First-principles data

barium iron tantalate (P4/mmm), -0.8% biaxial strain parallel to (001) by DFT (r2SCAN) (remark: not the ground state) => net spin moment 0.47 μB per atom
Co2PdSiO4 (Fmm2), +1.5% biaxial strain parallel to (001) by DFT (r2SCAN) => net spin moment 0.75 μB per atom
Pb5MgSe6 (C2/m) by GFN1-xTB (tight binding) => atomic volume 25.0 A^3/atom
C22H10Cl4N2 (P-1), under an applied pressure of 6 GPa by HSE06+D3 => calculated minimum direct energy gap 1.997 eV
La5Cd2Sn (I4/mcm) by SCAN+rVV10 => DOS within ~0.4 eV of E_F 1.146 states/eV per atom
HfZrTa4Mo2C6 (Pm), -0.75% biaxial strain parallel to (010) by hybrid DFT (HSE06) => calculated E_g 0.00 eV
Ti2RuNi2Si5 (I4mm), ordering with I4mm symmetry, 69% of pairs unlike by DFT (r2SCAN) => E_f -0.41 eV atom⁻¹
Mg2AgF5 (Cmcm), -1% biaxial strain in the (001) plane by DFT (r2SCAN) => atomic volume 12.2 A^3/atom
MgMnIrPt (F-43m) by HSEsol (remark: not the ground state) => net spin moment 1.17 μB per atom
Hf2ZrCo (Cmc21) by DFT (r2SCAN) => atomic volume 19.3 A^3/atom
C12H20CoN2O12 (C2/m), under an applied pressure of 2 GPa by r2SCAN+rVV10 => net spin moment 0.06 μB per atom
cubic potassium manganese chloride by DFT-PBEsol => hole eff. mass (directional harmonic avg.) 0.985 mₑ, largest atomic spin magnetic moment 4.158 μ_B; vs observed: KMnCl3 (orthorhombic, Pnma): ordered moment = 3.78 μB (for Mn, 1.4 K)
NaCu2LaP2 (P-3m1) by PET-OMAD-S (machine-learned potential) => shear modulus (VRH average) 38.65 GPa, VRH-averaged elastic modulus E 92.58 GPa, stiffness matrix element C11 168.2 GPa, stiffness matrix element C12 31.91 GPa, stiffness matrix element C13 28.86 GPa, stiffness matrix element C33 42.20 GPa
SnF4 (C2/c) by DFT (r2SCAN) (remark: doubtful) => hole eff. mass (directional harmonic avg.) 2.501 mₑ
Ti6CoS2 (P-62m), strained +5.4% in shear between [0001] and [1-100] by SevenNet-l3i5 (machine-learned potential) => energy difference ΔE with respect to the unstrained lattice 7.785 meV atom⁻¹, shearing stress (τ) 3.209 GPa
Sr2LuIn3O8 (R-3m) by DFT-PBEsol => bulk modulus B 124 GPa
ZrTiTe4 (P2/m), uniaxial strain ε = -1% along [001] by HSE06+D3(BJ) => calculated E_g 0.00 eV
Ba2AlGaSn2H2 (P3m1), uniaxial strain ε = +2.25% along [0001] by DFT (r2SCAN) => electron band mass 0.07 mₑ
Fr2PtH4 (I4/mmm) by hybrid DFT (HSE06) => atomic volume 25.9 A^3/atom
orthorhombic strontium stannate (Pnma), strained +3.6% in shear between [001] and [010] by DFT-PBEsol => electron band mass 0.40 mₑ
NaAlSiS4 (I-4) by PBEsol+D3(BJ) (remark: doubtful) => electron band mass 0.49 mₑ
C14H12O8S4 (P-1), uniaxial strain ε = -1% along [001] by r2SCAN+D3(BJ) (remark: doubtful) => electron band mass 3.11 mₑ
AgCu2Sb4 (R-3m) by DFT (r2SCAN) (remark: doubtful) => DOS within ~0.2 eV of E_F 0.476 states/eV per atom
C14H12N2O4 (P-1), -1.6% biaxial strain parallel to (001) by HSE06+D3 => energy difference ΔE with respect to the unstrained lattice 0.341 meV atom⁻¹, mean biaxial stress (tension positive) -0.248 GPa